DFT (LDA) predicts that manganese iron selenide (MnFeSe2) (P-4m2) (remark: doubtful) has a formation energy per atom of -0.32 eV per atom.
DFT-HSE06 predicts that cesium aluminum telluride (CsAlTe2) (Immm) has a formation energy per atom of -0.97 eV per atom.
DFT-r2SCAN predicts that Zr4Ti2VBi (Amm2) has a formation energy per atom of 0.00 eV per atom.
DFT-r2SCAN gives Ni6FeIr intermetallic (P-3m1) a formation energy per atom of -0.04 eV per atom.
PET-OMAD-S+D3(BJ) (machine-learned potential) gives Cs2PbTe2 (Ibam) a formation energy per atom of -0.74 eV per atom.
SevenNet-l3i5 (machine-learned potential) gives FeNi3Pt4 (I4/mmm) a formation energy per atom of -0.17 eV per atom.
DFT-r2SCAN predicts that Pd5AuBi4 intermetallic (Immm) has a formation energy per atom of -0.16 eV per atom.
DFT-PBE predicts that Dy2MnS5 (Pbam) has a formation energy per atom of -1.76 eV per atom.
DFT-r2SCAN predicts that TaNbN2 (P3m1) has a formation energy per atom of -0.94 eV per atom.
PET-OMat-S (machine-learned potential) predicts that ordered LuMo0.5W0.5N3 (R3) has a formation energy per atom of -1.02 eV per atom.
SCAN+rVV10 gives NbPt2Co intermetallic (P4/mmm) a formation energy per atom of -0.58 eV per atom.
DFT-HSE06 predicts that lanthanum lithium aluminum germanide (La2Li3AlGe4) (P-4m2) (remark: doubtful: it includes the strain energy of another functional's geometry) has a formation energy per atom of -0.69 eV per atom.
SOGGA gives CuGa3 intermetallic (P4_2/mnm) a formation energy per atom of 0.05 eV per atom.
DFT-r2SCAN gives Pt2CoAl3 intermetallic (P4/mmm) a formation energy per atom of -0.84 eV per atom.
vdW-DF-cx predicts that Nb3Mn5Co3Al intermetallic (P3m1) (remark: doubtful: it includes the strain energy of another functional's geometry) has a formation energy per atom of -0.26 eV per atom.
PET-OMat-S (machine-learned potential) predicts that MoRh2Al3 intermetallic (P4/mmm) has a formation energy per atom of -0.72 eV per atom.